1. SrTa2O6 [Pnma], temperature: 300: r²SCAN κL along c at 300 K (r2SCAN-BTE) 3.73 W/(m K)